Simulation summary

K3 Sb1 Te4 (I-43m), phosphorus incorporated on the tellurium sublattice, 1 out of 16 by DFT-LDA (remark: doubtful: it includes the strain energy of another functional's geometry) → substitution energy 1.9 eV
Al1 As1 In2 Sb2 (Imm2), germanium incorporated on the aluminum sublattice, -4.5% biaxial strain in the (001) plane ({001} in the parent tetragonal cell), 1/5 doping by PBEsol+D3 (remark: doubtful: it includes the strain energy of another functional's geometry) → substitution energy 1.0 eV
chalcopyrite ZnSnP2 (I-42d), Bi substituting for Sn, 1 in 8 by GGA-PBE (remark: doubtful: it includes the strain energy of another functional's geometry) → substitution energy 1.3 eV
Ga3AlAs4 (I222), Sn substituting for Al, under +0.5% of biaxial strain in the (100) plane, 1 in 4 by GGA-PBEsol → substitution energy 1.4 eV
Br1 Cd2 Cl3 (P3m1), selenium incorporated on the bromine sublattice, 1 out of 4 by MACE-MPA-0 (machine-learned potential) (remark: doubtful: it includes the strain energy of another functional's geometry) → substitution energy 1.8 eV
gallium aluminum arsenide GaAlAs2 (P3m1), tin incorporated on the aluminum sublattice (site 2 of 2), 1 out of 8 by GGA-PBE (remark: doubtful: it includes the strain energy of another functional's geometry) → substitution energy 1.5 eV
rubidium gold selenide RbAu3Se2 (P-3m1), bismuth incorporated on the selenium sublattice, 1 out of 12 by GGA-PBE (remark: doubtful) → substitution energy 1.8 eV
Pt1 S1 Se3 Sn1 (P3m1), bromine incorporated on the sulfur sublattice, 1 out of 4 by SevenNet-0 (machine-learned potential) (remark: doubtful: it includes the strain energy of another functional's geometry) → substitution energy -0.6 eV
CdI2-type MgBr2, sulfur incorporated on the bromine sublattice, -0.5% biaxial strain in the (0001) plane, 1/18 doping by DFT-LDA (remark: doubtful: it includes the strain energy of another functional's geometry) → substitution energy 2.7 eV
niobium tungsten selenide NbW3Se8 (P-6m2), sulfur incorporated on the selenium sublattice (site 2 of 4), 1 out of 24 by rVV10 → substitution energy -0.6 eV
tantalum telluride TaTe4 (C2/c), bismuth incorporated on the tantalum sublattice, 1 out of 6 by GGA-PBE (remark: doubtful) → substitution energy 1.8 eV
Al1 B1 P2 (C2/m), germanium incorporated on the phosphorus sublattice (next to 1 Al, 2 B and 1 P), 1 out of 24 by r²SCAN+rVV10 → substitution energy 0.9 eV
Hf2 Se5 Te1 Zr1 (P3m1), bismuth incorporated on the tellurium sublattice, 1 out of 4 by SevenNet-0 (machine-learned potential) (remark: doubtful: it includes the strain energy of another functional's geometry) → substitution energy 1.6 eV
Pb3 S2 Se1 (I4/mmm), chlorine incorporated on the selenium sublattice, 1 out of 5 by r²SCAN → substitution energy -0.1 eV
Cu2ZnGeTe4 (I-42m), Ni substituting for Cu, 1 in 8 by DFT-LDA (remark: doubtful: it includes the strain energy of another functional's geometry) → substitution energy 0.4 eV
In4 S1 Se2 Te1 (P3m1), bromine incorporated on the selenium sublattice (site 2 of 2), 1 out of 8 by PBE+D3(BJ) → substitution energy 0.4 eV
indium gallium nitride In3GaN4 (Cm), cadmium incorporated on the gallium sublattice, +1.2% biaxial strain in the (001) plane ({10-11} of the parent hexagonal lattice), 1 in 4 substituted by r²SCAN+SOC (remark: doubtful: it includes the strain energy of another functional's geometry) → substitution energy 2.8 eV
GeSi4C (P3m1), In substituting for Ge, under -2% of biaxial strain in the (0001) plane (on the ordered crystal's own axes), 1 in 4 by PET-OMat-S (machine-learned potential) → substitution energy 1.2 eV
C5 Si4 Sn1 (P3m1), gallium incorporated on the silicon sublattice (site 4 of 4), 1 out of 16 by GGA-PBEsol → substitution energy 1.8 eV
chromium tungsten molybdenum nitride Cr2WMoN4 (P3m1), titanium incorporated on the molybdenum sublattice, 1 out of 4 by SevenNet-l3i5 (machine-learned potential) → substitution energy -2.8 eV
wurtzite AlN (P63mc), Ga substituting for Al, 1 in 24 by GGA-PBEsol (remark: doubtful: it includes the strain energy of another functional's geometry) → substitution energy 1.8 eV
C1 Ge1 Si2 (P3m1), boron incorporated on the carbon sublattice (site 2 of 2), 1 out of 8 by GGA-PBEsol → substitution energy -1.1 eV
zirconium titanium nitride ZrTiN2 (R-3m), hafnium incorporated on the zirconium sublattice, 1 out of 7 by PET-OMat-S (machine-learned potential) → substitution energy -0.1 eV
Ge3 Si13 (P1), phosphorus incorporated on the silicon sublattice (site 4 of 13), 1 out of 26 by r²SCAN → substitution energy 0.3 eV
indium aluminum antimonide In4AlSb5 (Cm), silicon incorporated on the indium sublattice (site 1 of 4), 1 out of 12 by MACE-MPA-0 (machine-learned potential) → substitution energy 1.0 eV
Pb4 S3 Se1 (R-3m), bromine incorporated on the sulfur sublattice (site 2 of 2), 1 out of 12 by r²SCAN+SOC (remark: doubtful: it includes the strain energy of another functional's geometry) → substitution energy -0.1 eV
Ge1 N8 Si5 (I-4), gallium incorporated on the silicon sublattice (site 1 of 2), 1 out of 10 by GGA-PBEsol → substitution energy 2.8 eV
C3 Hf2 N3 Ti4 (P1), phosphorus incorporated on the carbon sublattice (site 3 of 3), 1 out of 6 by PET-MAD-S 1.6 (machine-learned potential) → substitution energy 1.2 eV
B2 RuAl (Pm-3m), Cd substituting for Al, 1 in 16 by SevenNet-l3i5 (machine-learned potential) → substitution energy 3.1 eV
magnesium oxide MgO (R-3m), phosphorus incorporated on the oxygen sublattice, -2.4% biaxial strain in the (111) plane, 1/16 doping by GGA-PBE → substitution energy 10.2 eV
niobium tungsten sulfide NbWS4 (P-6m2), bismuth incorporated on the sulfur sublattice (next to 3 Nb), 1 out of 16 by PBE+D3(BJ) → substitution energy 1.9 eV
Hf2 S5 Se3 Sn2 (P1), arsenic incorporated on the sulfur sublattice (site 1 of 5), 1 out of 10 by GGA-PBE (remark: doubtful: it includes the strain energy of another functional's geometry) → substitution energy 2.6 eV